{"compound": "Mg4IrPdIn2", "space_group": "P-6m2", "system": "(11-20) surface, 6.9 Å film", "method": "DFT (LDA)", "work function [eV]": 3.94}
{"compound": "Ga3NiBa", "space_group": "I4mm, no. 107", "system": "(100) surface, 8.8 Å thick", "method": "GAM", "work function [eV]": 3.25}
{"compound": "MnFeS2", "space_group": "P-4m2", "system": "sheet, 4 layers", "method": "rVV10", "remark": "doubtful", "work function [eV]": 5.01}
{"compound": "WTiB2", "space_group": "Amm2, no. 38", "system": "(110) surface, 4.4 Å thick", "method": "WC", "work function [eV]": 4.41}